α-cristobalite SiO2(101) with 4.9 single silanols per nm², band of the C-C stretch of CH bonded to two C and Hf (the higher in wavenumber of 2 such; 2 modes per cell) at the reacting site before the step O-Hf(C5H5)(NMe2)(OH)* + H2O → O-Hf(C5H5)(OH)2* + HNMe2 (earlier: HfCp(NMe2)3 binds at O-H and loses NMe2 as HNMe2, then H2O replaces the grafted group's NMe2 with OH, releasing HNMe2), 1.6 nm² cell; PBEsol (remark: not checked against measurements; rough, from few k-points); IR intensity per cell summed over both in-plane directions 1.4 km/mol